Calculated properties

PbSi2CGe2 in P3m1, No. 156, +1.6% biaxial strain in the (0001) plane, other dimensions held; rVV10; electronic density of states near the Fermi level (within about 0.2 eV) 0.250 states/eV per atom; elastic strain energy 4.838 meV atom⁻¹; average in-plane stress (tensile positive) 2.534 GPa
AgPdNi2Si4 in Pm, No. 6; r2SCAN; electronic density of states near the Fermi level (within about 0.2 eV) 0.315 states/eV per atom